DFT results

Formula	Space group	Case	Theory	Cleavage energy [J/m2]
1T-titanium diselenide	-	sheet, N = 3 layers	PBE+D3(BJ)	0.61
1T-hafnium disulphide	P-3m1, No. 164	sheet, N = 3 layers	DFT-LDA	0.21
SnZrS4	P2/m, No. 10	sheet, N = 3 layers	optB88-vdW	0.43
3R-tungsten disulphide	R3m, No. 160	sheet, layer number N = 1	rev-vdW-DF2	0.39
HgSbS3	P-1, No. 2	sheet, layer number N = 1	PBE+D3(BJ)	0.34
gallium(II) sulfide	R-3m, No. 166	sheet, N = 3 layers	PBE+D3(BJ)	0.30
ordered Zn0.75Cd0.25Cl2	R-3m, No. 166	sheet, N = 2 layers	r2SCAN+D3(BJ)	0.22
SnSSe	P63mc	sheet, 1 layer	PET-OMat-S+D3(BJ) (machine-learned potential)	0.34